At the r2SCAN+rVV10 level, AgZn6InTe8 in P-42m shows a magnetic moment of 0.00 Bohr magnetons per atom.
At the DFT-HSE06 level, CaO₆SiTe in No. 149 shows a magnetic moment of 0.00 Bohr magnetons per atom.
At the DFT-r2SCAN level, CuO₄₈Si₂₃ in No. 1 (remark: the magnetic order is undecided) shows a magnetic moment of 0.04 Bohr magnetons per atom.
At the r2SCAN+rVV10 level, α-BaZn2As2 in Pnma shows a magnetic moment of 0.00 Bohr magnetons per atom.
According to r2SCAN+rVV10, zinc-blende BiGa in No. 216 has a magnetic moment of 0.00 Bohr magnetons per atom.
According to r2SCAN+rVV10, La3Pt4Al7 in C2/m has a magnetic moment of 0.00 Bohr magnetons per atom.
At the DFT-HSE06 level, AgCrF₄ in No. 14 (remark: the magnetic order is undecided) shows a magnetic moment of 0.00 Bohr magnetons per atom.
At the r2SCAN+U level, Ni7SnTa16O48 in C2/m shows a magnetic moment of 0.17 Bohr magnetons per atom.
According to r2SCAN+U, Ba16Co15RhO48 in P-1 (remark: the magnetic order is undecided) has a magnetic moment of 0.03 Bohr magnetons per atom.
At the DFT-r2SCAN level, La3Ga4 in Immm shows a magnetic moment of 0.00 Bohr magnetons per atom.
According to DFT-r2SCAN, BaLi₂Se₂ in No. 139 has a magnetic moment of 0.00 Bohr magnetons per atom.
According to DFT-r2SCAN, In₃₁MnP₃₂ in No. 215 (remark: the magnetic order is undecided) has a magnetic moment of 0.06 Bohr magnetons per atom.
According to DFT-r2SCAN, Ba3U2N6 in I4/mmm has a magnetic moment of 0.00 Bohr magnetons per atom.
According to DFT-r2SCAN, AlO₄Sb in No. 109 has a magnetic moment of 0.00 Bohr magnetons per atom.
According to vdW-DF-cx, Ca₂Ga₂S₃Se₂ in No. 164 has a magnetic moment of 0.00 Bohr magnetons per atom.
According to r2SCAN+rVV10, SnIBr in Pnma has a magnetic moment of 0.00 Bohr magnetons per atom.
According to r2SCAN+rVV10, Y2Cd in I4/mmm has a magnetic moment of 0.00 Bohr magnetons per atom.
At the DFT-r2SCAN level, ScSrTe₄Y in No. 10 shows a magnetic moment of 0.00 Bohr magnetons per atom.
According to r2SCAN+rVV10, Cd3TeS2 in Fdd2 has a magnetic moment of 0.00 Bohr magnetons per atom.
According to DFT-r2SCAN, Ge₂Ni₃Pr in No. 191 (remark: 4f moments left out) has a magnetic moment of 0.20 Bohr magnetons per atom.
At the DFT-PBEsol level, OsZn15Sn16Sb32 in P-4 shows a magnetic moment of 0.00 Bohr magnetons per atom.
At the r2SCAN+rVV10 level, CsN₂Nb in No. 227 shows a magnetic moment of 0.00 Bohr magnetons per atom.
At the r2SCAN+rVV10 level, I₄Zr in No. 13 shows a magnetic moment of 0.00 Bohr magnetons per atom.
According to DFT-r2SCAN, BaTh₃₁ in No. 221 has a magnetic moment of 0.00 Bohr magnetons per atom.